Calculated properties

Calculations on the (010) surface of monoclinic (P21/c) Hf0.5Zr0.5O2 (bare, lowest termination found) with r²SCAN+rVV10 (remark: not checked against measurements) yield a surface energy of 1.71 J/m². With r²SCAN+rVV10, we obtain for the (210) surface of antipolar orthorhombic (Pbca) ZrO2 (long axis a, with water at a chemical potential of -1.5 eV from a free molecule's energy at 0 K, lowest termination found) (remark: not checked against measurements) a surface energy of 1.87 J/m² and a water coverage of 0 H2O per nm². Calculations on the (110) surface of tetragonal (P42/nmc) HfO2 (indexed on the primitive cell, with water at a chemical potential of -1.5 eV from a free molecule's energy at 0 K, lowest termination found) with r²SCAN+rVV10 (remark: this method missed its lab check) yield a surface energy of 1.60 J/m².